Computed values

Within DFT (LDA), VCoS4 (Cmmm) is found to have a volume of 15.3 Å³ per atom.

WSSe (P3m1) (+1.5% uniaxial strain along [11-20]) was studied in PBE+D3(BJ), where its volume equals 18.8 Å³ per atom.